Computed values

DFT-r2SCAN run on CrAl in Imma finished: average DOS within approximately ±0.2 eV of the Fermi level = 0.833 states/eV per atom, Fermi velocity averaged over the Fermi surface = 2.781 10⁵ m/s
DFT (LDA) run on TaTi4C5 (tantalum titanium carbide) in I4/m, tetragonal, (0 0 1) surface plane, 8.7-Å-thick slab finished: average DOS within approximately ±0.2 eV of the Fermi level = 0.256 states/eV per atom
v2-sregTM run on Ba-Sr-Pd-Al compound BaSrPdAl in R3m, rhombohedral, (11-20) surface plane, 8.8-Å-thick slab finished: average DOS within approximately ±0.2 eV of the Fermi level = 0.977 states/eV per atom
DFT-r2SCAN run on LaYAgAl in P4mm, (110) surface, 10.1 Å film finished: average DOS within approximately ±0.2 eV of the Fermi level = 0.827 states/eV per atom
SOGGA run on YAlSi (yttrium aluminum silicide) in I4_1md, tetragonal, (1 1 0) surface plane, 7.2-Å-thick slab finished: average DOS within approximately ±0.2 eV of the Fermi level = 0.463 states/eV per atom
HSEsol run on Sc6Ga2N (scandium gallium nitride) in Fm-3m, cubic, (1 1 1) surface plane, 5.0-Å-thick slab finished: average DOS within approximately ±0.2 eV of the Fermi level = 1.020 states/eV per atom
r2SCAN+rVV10 run on Ti-Co-Cu compound Ti6CoCu in I4/mmm, tetragonal, (1 0 0) surface plane, 10.5-Å-thick slab finished: average DOS within approximately ±0.2 eV of the Fermi level = 1.117 states/eV per atom
DFT (LDA) run on La3Pd2Au3 in Cmcm, (110) surface, 7.7 Å film finished: average DOS within approximately ±0.2 eV of the Fermi level = 0.682 states/eV per atom
DFT (LDA) run on Sr-Mg-Zn compound SrMgZn in P-6m2, hexagonal finished: average DOS within approximately ±0.2 eV of the Fermi level = 0.881 states/eV per atom, Fermi velocity averaged over the Fermi surface = 5.045 10⁵ m/s
DFT-HSE06 run on WMo2AlN4 (tungsten molybdenum aluminum nitride) in P3m1, trigonal finished: average DOS within approximately ±0.2 eV of the Fermi level = 0.444 states/eV per atom
r2SCAN+rVV10 run on Ti-Cr-Ag compound Ti2CrAg in P4/mmm, tetragonal finished: average DOS within approximately ±0.2 eV of the Fermi level = 0.871 states/eV per atom, Fermi velocity averaged over the Fermi surface = 3.079 10⁵ m/s
DFT-HSE06 run on Hf2Ga2Al in Fdd2, (100) surface, 9.3 Å film finished: average DOS within approximately ±0.2 eV of the Fermi level = 0.466 states/eV per atom
DFT (LDA) run on Sc5Se4Si, slab model of the (100) surface, parent-cubic {310} orientation, thickness of about 9 Å, with replacement of the outermost selenium by tellurium finished: average DOS within approximately ±0.2 eV of the Fermi level = 0.502 states/eV per atom
DFT-PBEsol run on Ni7GaAs2 in I4/mmm, (100) surface, 5.4 Å film (remark: doubtful: the cells may differ in a second way, such as a distortion that only some of them made, so their differences needn't come from the stated change) finished: average DOS within approximately ±0.2 eV of the Fermi level = 0.747 states/eV per atom
DFT-r2SCAN run on MoNiB2 (molybdenum nickel boride) in P2_1/m, monoclinic, (0 1 0) surface plane, 6.0-Å-thick slab finished: average DOS within approximately ±0.2 eV of the Fermi level = 0.451 states/eV per atom
EV93 run on Pd8GaTe2 in P-1, (010) surface, 12.0 Å film finished: average DOS within approximately ±0.2 eV of the Fermi level = 0.524 states/eV per atom
DFT-PBEsol run on Hf-Mo-Ru compound Hf5MoRu4 in P4/mmm, tetragonal, (1 0 1) surface plane, 12.6-Å-thick slab finished: average DOS within approximately ±0.2 eV of the Fermi level = 0.599 states/eV per atom
DFT-HSE06 run on IrPt in P4/nmm, (100) surface, 6.8 Å film finished: average DOS within approximately ±0.2 eV of the Fermi level = 0.958 states/eV per atom
DFT-HSE06 run on Au2Ag6Sb, (010) film, about 13 Å thick (on the ordered crystal's own axes) finished: average DOS within approximately ±0.2 eV of the Fermi level = 0.274 states/eV per atom
DFT-HSE06 run on Mg-Y-Au-Zn compound MgYAu4Zn2, slab model of the (11-20) surface, approx. thickness 9 Å, Cu instead of the outermost Au finished: average DOS within approximately ±0.2 eV of the Fermi level = 0.325 states/eV per atom
DFT-HSE06 run on As2SSc3, slab model of the (010) surface, approx. thickness 8 Å, Ga instead of the outermost Sc finished: average DOS within approximately ±0.2 eV of the Fermi level = 0.197 states/eV per atom
r2SCAN+SOC run on TiAgAl2 in P4mm, (110) surface, 4.2 Å film finished: average DOS within approximately ±0.2 eV of the Fermi level = 0.909 states/eV per atom
vdW-DF3-opt2 run on TiMoSe4 (titanium molybdenum selenide) in Cm, monoclinic, ultrathin sheet, 1-layer slab finished: average DOS within approximately ±0.2 eV of the Fermi level = 0.599 states/eV per atom
vdW-DF run on La-Sc-Ti-Ir compound LaScTiIr2 in I-4m2, tetragonal finished: average DOS within approximately ±0.2 eV of the Fermi level = 0.971 states/eV per atom